Computed values

transition-state theory on RPBE with PBEsol's prefactor predicts that a single Cu adatom at a close-packed step, with Co in every second site of its edge, of Cu(100) (remark: the same calculation in r2SCAN+rVV10 missed its lab check on barriers; the added element's arrangement is assumed) has a rate per path of hopping along the step's foot (25 °C) of 3.6e+07 s⁻¹, a rate per path of hopping along the step's foot (100 °C) of 3.7e+08 s⁻¹, a rate per path of hopping along the step's foot (250 °C) of 5.2e+09 s⁻¹ and a rate per path of hopping along the step's foot (400 °C) of 2.2e+10 s⁻¹.